Simulation summary

- MnFeSi2 (No. 123): DFT-r2SCAN spin-wave stiffness coefficient 684 meV Å², A_ex 4.5 pJ/m
- SiP2O7 (No. 176), p-type carriers: HSE06 with spin–orbit coupling maximum power factor divided by relaxation time at 300 K 25 ×10¹⁰ W/(m K² s), maximum power factor divided by relaxation time at 600 K 39 ×10¹⁰ W/(m K² s), maximum power factor divided by relaxation time at 900 K 41 ×10¹⁰ W/(m K² s)
- Ba3Sr2Ag (No. 71): DFT-r2SCAN distance between the nearest barium and silver atoms 3.29 Å, distance between the nearest barium and strontium atoms 4.33 Å
- Sn(100) on CaF2(110) (fluorite structure): r²SCAN+rVV10 interfacial separation 3.08 Å